DFT results

Within HSE06@PBE, a sheet of AgSb2BiSe6 is found to have a calculated minimum direct band gap of 1.189 eV.
ordered Al0.5Ga0.5Te (No. 8) (-3% equibiaxial strain in (001)) was studied in SevenNet-l3i5+D3(BJ) (machine-learned potential), where its cell volume per atom equals 30 Å^3/atom.
MnFeIr2Co2In2 (No. 115) was studied in BEEF-vdW, where its calculated E_gap equals 0.0 eV.
ordered Ta0.25Nb0.75Ni2 (No. 156) (+0.5% equibiaxial strain in (10-10)) was studied in DFT (r2SCAN), where its cell volume per atom equals 13 Å^3/atom.
Within r2SCAN+rVV10, ordered ZrSnS2.5Se1.5 (No. 156) is found to have a calculated minimum direct band gap of 1.550 eV.
NbCu (No. 123) was studied in DFT (LDA) (remark: without LO-TO splitting), where its top zone-centre optical mode equals 249 1/cm.
Sc5Pt4Sn (No. 123) (+1.6% uniaxial deformation along [100]) was studied in DFT (r2SCAN), where its density of electronic states g(E) within roughly 0.2 eV on either side of the Fermi level equals 0.574 states/eV per atom.
Within MACE-MPA-0+D3(BJ) (machine-learned potential), K2NaGeOF5 (No. 107) (ε_biax = +2.25% in the (110) plane, all other strains zero) is found to have an elastic strain energy of 4.107 meV atom⁻¹ and an average of the two in-plane principal stresses (tension taken as positive) of 1.891 GPa.
Within MS-PBEl, Cd3ZnS4 (P-43m) is found to have a cell volume per atom of 24 Å^3/atom.
Within HISS, La5Pb4 (No. 12) is found to have a density of electronic states g(E) within roughly 0.2 eV on either side of the Fermi level of 0.520 states/eV per atom.
Within DFT-PBEsol, Ta2CoIrSi2 (No. 115) (remark: doubtful) is found to have an effective mass of electrons of 0.25 mₑ.
Within DFT-PBEsol, HfGeO4 (Cmmm) is found to have a bulk modulus K of 228 GPa. When HfGeO4 (I41/a) is measured, the bulk modulus is 242 GPa.
Within TM, Mo2TiTe6 (No. 12) is found to have a calculated E_gap of 0.0 eV.
Within PET-OMat-S (machine-learned potential), Sc3Ag2In (No. 123) (fixed Sc3Zn2In cell) is found to have a bulk modulus K of 93 GPa.
CaCu2GeS4 (No. 121) was studied in MACE-MPA-0 (machine-learned potential), where its GH equals 14.68 GPa, its Hill-averaged Young's modulus equals 40.51 GPa, its elastic stiffness constant C11 equals 96.15 GPa, its elastic stiffness constant C12 equals 60.12 GPa, its elastic stiffness constant C13 equals 49.82 GPa and its elastic stiffness constant C33 equals 50.01 GPa.
Within hybrid DFT (HSE06), CuCo2Al3 (No. 139) (+2.25% shear deformation between [100] and [001]) is found to have a calculated E_gap of 0.0 eV.
Within SOGGA, VMoO2 (No. 166) is found to have a density of electronic states g(E) within roughly 0.2 eV on either side of the Fermi level of 0.568 states/eV per atom and an average electron speed at the Fermi level of 3.851 10⁵ m/s.
Within r2SCAN+SOC, ordered Hg0.2Zn0.8S0.6Se0.4 (No. 44) is found to have a cell volume per atom of 22 Å^3/atom.
FeWS2Se2 (No. 12) (fixed SnWS2Se2 cell) was studied in r2SCAN+rVV10, where its avg. NN distance rNN equals 2.458 angstrom and its average Fe-site bond length (6 nearest neighbors) equals 2.583 angstrom.
MnAuF6 (No. 148) was studied in MACE-MPA-0 (machine-learned potential) (remark: doubtful: it relaxed to a cell whose proportions differ from the given one's by over 8%; without LO-TO splitting), where its top zone-centre optical mode equals 451 1/cm.
Si2H4O2SSe (No. 7) (at 3 GPa) was studied in rVV10 (remark: doubtful), where its effective mass of electrons equals 0.87 mₑ.
Within SevenNet-l3i5+D3(BJ) (machine-learned potential), Cd4Mg3S2Se5 (R3m) (+1.2% biaxial strain in the (11-20) plane) is found to have a cell volume per atom of 21 Å^3/atom.
BiFeO3 (P4mm) (+3% uniaxial strain along [100], other dimensions held) was studied in PBEsol+DMFT, where its calculated E_gap equals 1.9 eV.
Within r2SCAN+D3(BJ), CuGaTe2 (No. 6) (remark: doubtful: the gap is so narrow that the bands may be crossed or inverted) is found to have a calculated minimum direct band gap of 0.491 eV. When CuGaTe2 (chalcopyrite, I-42d) is measured, the band gap is 1.23 eV.